DFT results

compound & symmetry & method & calculated band gap [eV] \\
\hline
RbGeBr$_2$I & No. 123 & PBE & 0.47 \\